DFT results

- InGa2Al3P6 (space group P3m1): LDA harmonic mean of the directional hole effective masses 0.352 m₀
- PbCd4Te2Se3 (space group Cm): PET-MAD-S 1.6+D3(BJ) (machine-learned potential) incompressibility 31 GPa